Calculated properties

* monoclinic ScInSi2O7 [C2], Cd(In), 1 out of 4: PBE (remark: doubtful: it includes the strain energy of another functional's geometry) substitution energy E_sub 2.6 eV
* cubic PtPdSi [F-43m], Au(Pd), 1 out of 8: r2SCAN (remark: doubtful) substitution energy E_sub 1.4 eV
* trigonal ordered MoS1.5Se0.5 [P3m1], F(S) (site 2 of 3), 1 out of 12: PBE (remark: doubtful: it includes the strain energy of another functional's geometry) substitution energy E_sub -0.4 eV
* SnS2, Br substituting for S in a sheet, 1 in 24: MACE-MPA-0 (machine-learned potential) substitution energy E_sub -0.5 eV
* NaInS2 [R-3m], Cl substituting for S, 1 in 14: PBEsol substitution energy E_sub 0.0 eV
* trigonal ordered GaTe0.75Se0.25 [P3m1], Br(Te) (site 2 of 3), 1 out of 12: PET-OMat-S (machine-learned potential) (remark: doubtful: it includes the strain energy of another functional's geometry) substitution energy E_sub -0.1 eV
* WMoSe4 [P-6m2], V substituting for W, 1 in 4: PET-OMat-S (machine-learned potential) (remark: doubtful: it includes the strain energy of another functional's geometry) substitution energy E_sub -0.6 eV
* monoclinic TiNbGe4 [C2], Sc(Ti), 1 out of 5: PET-OMat-S (machine-learned potential) substitution energy E_sub -0.5 eV
* tetragonal CdTeMoO6 [P-42_1m], Zn(Cd), 1 out of 4: LDA (remark: doubtful: it includes the strain energy of another functional's geometry) substitution energy E_sub -0.5 eV
* BaH2 [Pnma], Ca substituting for Ba, 1 in 8: PBEsol substitution energy E_sub 0.1 eV
* tetragonal CuTi2S4 [I4_1/amd], In(Cu), 1 out of 4: PBEsol substitution energy E_sub 0.6 eV
* rhombohedral ordered Mg0.5Zn0.5SnO3 [R3], Cu(Zn), 1 out of 4: PBEsol substitution energy E_sub 2.5 eV
* graphite (C) [P6_3/mmc], B(C) (site 1 of 2), 1 out of 36: PET-OMat-S (machine-learned potential) (remark: doubtful: it includes the strain energy of another functional's geometry) substitution energy E_sub 0.9 eV
* monoclinic Si2GeN4 [P2_1/m], C(N) (site 3 of 4), 1 out of 16: SevenNet-l3i5 (machine-learned potential) substitution energy E_sub 2.9 eV
* hexagonal Ta6AlSiC4 [P-6m2], Ge(Si), 1 out of 4: PET-OMAD-S (machine-learned potential) substitution energy E_sub 0.2 eV
* Mg3Zn3S5Se [P3m1], Sb substituting for Zn (site 1 of 3), 1 in 12: RPBE (remark: doubtful: it includes the strain energy of another functional's geometry) substitution energy E_sub 3.1 eV